crystal  system  theory  remark  result
interstitial O near the a-ZrO2/a-Al2O3 interface  in a-Al2O3 2.7 Å from interface 1, nearest neighbours 1 Al + 1 O when q = +2, 2 Al + 1 Zr when q = -2  HSE  one site in one model; this method missed its lab check  defect effective U parameter centered on charge state +1 -0.43 eV
near-interface Si vacancy in Si3N4/Si(111)  site with 4 bonded Si neighbours, 1.7 Å into Si from interface 1  r²SCAN  one site in one model; the defect moves or rebonds away from this site; the same calculation in HSE06 missed its lab check  defect effective U parameter centered on charge state +1 -0.68 eV; defect effective U parameter centered on charge state 0 2.83 eV; defect effective U parameter centered on charge state -1 -1.04 eV
substitutional indium (In_Al) near the interface in an amorphous Al2O3-on-InGa3Zn2O8 stack, both layers amorphous  z = 0.0 Å into a-InGa3Zn2O8 (z = 0 at interface 2), bonding neighbors: 4 O  HISS  one site in one model; involves a charge at which the stack's own anions bond to each other; not converged with the cell's size; the same calculation in HSE06 missed its lab check  defect effective U parameter centered on charge state +1 -0.30 eV
a Si vacancy near the interface of Al2O3 on Si(001)  8.6 Å into the Si from interface 1, the upper (001) face of Si against Al2O3, at a site bonded to 4 Si  r²SCAN  one site in one model; a nearby site is lower; a lower state of another sort isn't counted; the same calculation in HSE06 missed its lab check  defect effective U parameter centered on charge state +1 0.49 eV
interstitial O in amorphous In2O3  at a site where it rests at charge 0 as a peroxide ion, with O bonded to In at 2.16 Å, In at 2.22 Å, and O bonded to In at 2.11 Å, In at 2.33 Å, In at 2.53 Å  HSE06 (relaxed in HSE06)  a learned potential made the glass; not checked against measurements, and a related check on crystals missed; one site in one model  U_eff -0.61 eV
an As vacancy near the interface of pseudomorphic In0.5Al0.5As on In0.5Ga0.5As(001)  9.5 Å into the In0.5Ga0.5As from interface 2, at a site bonded to 2 Ga + 2 In  TASK  one site in one model; the same calculation in HSE06 missed its lab check  defect effective U parameter centered on charge state +2 -0.51 eV; defect effective U parameter centered on charge state +1 1.46 eV
V_Ge near the interface of Si0.5Ge0.5 grown pseudomorphically on Si(001)  Si0.5Ge0.5 side of interface 1, d = 7.7 Å, NN = 3 Ge + 1 Si  HISS  one site in one model; a nearby site is lower; a lower state of another sort isn't counted; the defect moves or rebonds away from this site; the same calculation in HSE06 missed its lab check  defect effective U parameter centered on charge state -1 0.26 eV
interstitial C near the interface of nitrided SiO2 on the polar faces of 4H-SiC  5.9 Å into the 4H-SiC from interface 1, the Si face, (0001), of 4H-SiC against nitrided SiO2, bonded to 1 C + 2 Si at charge +2, bonded to 1 C + 3 Si at charge -2  HISS  one site in one model; its rebonding leaves an atom further out short of a bond; the same calculation in HSE06 missed its lab check  defect effective U parameter centered on charge state 0 1.01 eV; defect effective U parameter centered on charge state -1 0.15 eV
S-on-O substitution near the interface between an amorphous HfO2 overlayer and a MoS2 monolayer  z = 1.4 Å into a-HfO2 (z = 0 at interface 2), bonding neighbors: 3 Hf  HISS  one site in one model; a nearby site is lower; a lower state of another sort isn't counted; includes a wider rearrangement of the stack; its depth differs with its charge; the same calculation in HSE06 missed its lab check  defect effective U parameter centered on charge state +3 -0.80 eV
In on Si's site near the interface of amorphous SiO2 on amorphous InGaZnO4 (model 2)  0.3 Å into the amorphous SiO2 from interface 1, at a site bonded to 4 O  HSE  one site in one model; includes a wider rearrangement of the stack; involves a charge at which the stack's own anions bond to each other; not converged with the cell's size; this method missed its lab check  defect effective U parameter centered on charge state 0 0.29 eV
an In vacancy near the interface of HfO2 on In-terminated InAs(001)  3.5 Å into the InAs from interface 2, the lower cation-terminated (001) face of InAs against HfO2, at a site bonded to 4 As  HISS  one site in one model; not converged with the cell's size; the same calculation in HSE06 missed its lab check  defect effective U parameter centered on charge state -1 0.62 eV
interstitial O near the interface of orthorhombic Hf0.5Zr0.5O2(100) on amorphous SiO2  0.5 Å into the amorphous SiO2 from interface 2, bonded to 1 O + 1 Zr at charge 0, bonded to 1 Hf + 1 Si + 1 Zr at charge -2  r²SCAN  one site in one model; the defect moves or rebonds away from this site; the same calculation in HSE06 missed its lab check  defect effective U parameter centered on charge state -1 0.05 eV
interstitial O near the a-La2O3/a-SiO2 interface  on the amorphous SiO2 side of interface 2 at 4.8 Å, 1 O + 1 Si neighbours in the 0 state and 2 Si in the -2 state  TASK  one site in one model; includes a wider rearrangement of the stack; the defect moves or rebonds away from this site; not converged with the cell's size; its depth differs with its charge; the same calculation in HSE06 missed its lab check  defect effective U parameter centered on charge state -1 -2.21 eV
N(Si)2(Ga) dangling-bond defect near the interfaces of Si3N4 with the polar faces of GaN  1.3 Å into amorphous Si3N4 from interface 1 (Ga face, (0001), of GaN)  HSE  one site in one model; the carrier is trapped on other atoms nearby; involves a charge at which the stack's own anions bond to each other; this method missed its lab check  defect effective U parameter centered on charge state 0 0.06 eV
O vacancy near the interface of orthorhombic Hf0.5Zr0.5O2(100) on amorphous Al2O3  mixed Al/Zr coordination (2 Al, 1 Zr), 1.0 Å inside a-Al2O3 from interface 2  r²SCAN  one site in one model; a lower structure may be missing; the same calculation in HSE06 missed its lab check  defect effective U parameter centered on charge state +1 0.48 eV
V_O near the HfO2/GaN(0001) interface  interface 2 between GaN (N face, (000-1)) and amorphous HfO2, 2.1 Å into the HfO2, 3 Hf nearest neighbours  HSE  one site in one model; a lower structure may be missing; this method missed its lab check  defect effective U parameter centered on charge state +1 0.37 eV